amorphous-phase GeSe, reaction Ge-Ge + NH3 → Ge-NH2 + H-Ge of one molecule with one Ge-Ge bond, at one 2.64 Å bond picked as typical, with the attacked Ge bonded to 2 Se and 1 Ge, and the leaving Ge to 2 Se and 2 Ge at angles of 109°, 111° and 131° to the bond, with the molecule beside it, before it reacts; r²SCAN+rVV10 (remark: a learned potential made the glass); net atomic charge on the attacked Ge (Bader) 0.76 e; QTAIM charge of the leaving Ge atom 0.44 e; atoms-in-molecules (AIM) net charge of the molecule's nitrogen -1.32 e; q_Bader(transferred H) 0.44 e
reaction Rh(CH2CHCHCH2)(Cp)* → Rh(CH2CHCHCH2)* + (Cp)* on Rh(111) precovered with 1.9 (Cp) per nm², 1.57 nm² cell; rev-vdW-DF2 (remark: this method missed its lab check on clean surfaces' barriers; an adsorbate's ring lies on the surface, and has nearly left its metal; an adsorbed state may be short-lived; no saddle, as the path falls straight to the products; the top lies below the separated reactants or products); energy barrier of the proposed pathway from the adsorbed reactant -0.03 eV
amorphous SiO2 with 1.4 free OH per nm², etch step (*O)3SiF + H2O(g) → (*O)2SiF(OH) + *OH (H2O breaking the Si-O back bond), at the Si that starts bonded to F at 1.58, O at 1.63, O at 1.63 and O at 1.65 Å, whose 1.65 Å bond breaks, 1.45 nm² cell; RPBE//r²SCAN+rVV10 (remark: not checked against measurements; one patch of a glass that a learned potential made; one site of one small amorphous model; the surface is metastable, as it has a lower form); reactant adsorption energy (negative if bound) -0.29 eV; E(product) − E(separated reactants) -1.20 eV
added oxygen atom in amorphous Mo36Si18N46, in one cell, at the highest saddle of the easiest endless path, with nearby atoms Si 1.77, Mo 2.04, Mo 2.14, Mo 2.37, Mo 2.51, Mo 2.61 Å away; r2SCAN meta-GGA (remark: a learned potential made the glass); Bader effective charge of O -1.36 e; approximate V̄_O per atom 5.9 Å3; maximum host-atom displacement d_max (found for molybdenum) 0.49 Å
A-lanthanum oxide, Sr atom occupying a La lattice site neighboring an Y atom occupying a La lattice site (SrLa–YLa), charge -1; r2SCAN meta-GGA; Bader charge of one La atom 4.3 Å from the defect center 2.08 e; Bader charge of one O atom 4.3 Å from the defect center -1.45 e; Bader charge of one O atom 4.5 Å from the defect center -1.45 e
amorphous HfO2 with 6.7 OH per nm², Si atom (in C2H6ClSi; bonded to 2 C and Cl, and to O of the surface) of reacted SiMe2Cl2 (split into C2H6ClSi (on O) and Cl (on Hf)), coverage 0.84 per nm²; r²SCAN ΔSCF on r²SCAN+rVV10 geometries (remark: not checked against measurements; one small patch, and a learned potential made the glass; other products may be lower); core-level Si 2p3/2 binding-energy shift (relative to Si bonded to 2 C and 2 Cl in gaseous SiMe2Cl2) -1.89 eV; initial-state part of the Si 2p3/2 shift (relative to Si bonded to 2 C and 2 Cl in gaseous SiMe2Cl2) -1.09 eV; final-state (screening) part of the Si 2p3/2 shift (relative to Si bonded to 2 C and 2 Cl in gaseous SiMe2Cl2) -0.80 eV
sublimation Ag3(C8H10F3N2)3(s) → Ag3(C8H10F3N2)3(g) (C8H10F3N2 has SMILES CC(C)(C)c1cc(C(F)(F)F)[n-]n1), molecular crystal, space group P21/c, 4 formula units per primitive cell, an ordered model of a disordered crystal; PBE0-D4//rev-vdW-DF2 (remark: the same calculation in rev-vdW-DF2 missed its lab check on differences between like compounds); energy of sublimation in the static-lattice approximation 159.9 kJ mol⁻¹; enthalpy of sublimation at 298 K, estimated as the static sublimation energy minus 2RT 154.9 kJ mol⁻¹; D4 London dispersion contribution to the sublimation energy (no vibrations) 213.8 kJ mol⁻¹
amorphous In-Ga-Zn oxide (In:Ga:Zn = 2:3:1), O atom (bonded to 1 Ga and 2 Zn; 2.90 Å from the defect) at interstitial H (charge -1; as a hydroxyl; nearest metals Ga at 2.3 Å, In at 2.8 Å, In at 2.8 Å, In at 2.9 Å and Ga at 2.9 Å); r2SCAN meta-GGA (remark: not checked against measurements; a learned potential made the glass; metals trap two of the electrons, and in HSE06 such forms are almost never as stable as charge +1; includes a lasting rearrangement of the glass; without the cell's charged background, about 0.2 eV higher per unit of positive charge; with the core hole its sign may differ); ΔE_B(O 1s, initial state) with respect to the pristine-film O average -0.58 eV; initial-state O 1s core-level shift (CLS) from the same atom's binding energy in the pristine structure 0.06 eV
Ge(100)-(2×1):Br with one Br on each dimer atom, etch step (*Ge)2(*GeBr)GeBr + F(g) → (*Ge)2GeBrF + *GeBr• (F• breaking the Ge-Ge dimer bond), 1.28 nm² cell; RPBE//r²SCAN+rVV10 (remark: r2SCAN+rVV10 missed its lab check on barriers; a barrierless path may exist; any barrier to the etchant's arrival is left out; its electronic state is in doubt; semilocal DFT tends to lower or remove radicals' barriers; the saddle covers only a later part of the step); activation energy referenced to the starting configuration of the path 0.42 eV; TS energy relative to separated reactants -2.21 eV
amorphous In-Ga mixed oxide with a molar In-to-Ga ratio of 1:2, O atom (bonded to 2 In and 2 Ga; 2.29 Å from the defect) at an O vacancy holding one H (charge -1; as H on metal; the missing O was bonded to 1 In and 3 Ga; nearest metals Ga at 1.7 Å, Ga at 1.9 Å, Ga at 2.2 Å, In at 2.5 Å and Ga at 3.4 Å); r2SCAN meta-GGA (remark: such values missed their lab check; a learned potential made the glass; it may ionize in a larger cell; metals trap two of the electrons, and in HSE06 such forms are almost never as stable as charge +1); ¹⁷O quadrupolar coupling constant C_Q 2.39 MHz; quadrupolar asymmetry parameter η_Q 0.85
clean GaP(110), reaction InCH3(g) → InCH3* (adsorption of a growth species), 1.25 nm² cell; HSE06-D3(BJ)//r²SCAN+rVV10 (remark: its k-points omit Γ, so the gap may be too wide); computed slab band gap including surface states, before adsorption 2.34 eV; slab HOMO level before adsorption, relative to the vacuum level -6.03 eV; lowest unoccupied state of the slab without the adsorbate, relative to E_vac -3.69 eV; computed gap of the adsorbate-covered slab, surface states included 2.30 eV; slab HOMO after adsorption w.r.t. the vacuum level -5.64 eV; slab LUMO energy with the molecule adsorbed, vacuum-referenced -3.35 eV
diffusion of the pair of substitutional In and a vacancy on Ni sites along the Σ5 (310)[001] symmetric tilt grain boundary in CsCl-type NiAl; r2SCAN meta-GGA (remark: not checked against measurements; a lower path may exist); migration barrier along [001] 2.18 eV; excess migration barrier over bulk for the easiest direction -0.56 eV; migration barrier in the easiest direction minus the bulk's, plus the segregation energy -3.23 eV